First-principles data

A surface Ta atom (bonded to 10 Ta, and to 2 N of the adsorbate; 0.1 Å below the adsorbate-free surface's top heavy atom; one of 2 alike) beside reacted N2O (split into N2 (on Ta) and O (on Ta)) on bare Ta(110) slab (coverage 0.81 per nm²) was studied in r2SCAN ΔSCF on r2SCAN+rVV10 geometries (remark: other products may be lower), where its core-level Ta 4f7/2 binding energy (from the Fermi level, calibrated to one measured line) equals 22.20 eV, its core-level Ta 4f7/2 binding-energy shift (relative to the substrate's own line) equals 0.63 eV, its initial-state part of the Ta 4f7/2 shift (relative to the substrate's own line) equals 0.65 eV and its final-state (screening) part of the Ta 4f7/2 shift (relative to the substrate's own line) equals -0.02 eV.